DFT results

r²SCAN+rVV10 gives CuAlP₄ (#86) a ρ of 3.16 g/cm3, a cohesive energy per atom of 3.77 eV per atom and a density of states at the Fermi energy of 0.304 per eV per atom. HSE06 hybrid DFT predicts that lanthanum(III) tungstate (#113) has a net magnetization of 0.00 μ_B/atom. r²SCAN+rVV10 gives K₂HgSnS₄ (#121) a cell volume per atom of 25.1 A^3/atom. r2SCAN meta-GGA gives praseodymium borate (#62) a ρ of 5.51 g/cm3 and a signed distance to the hull of all other phases (positive above) of -94 meV/atom.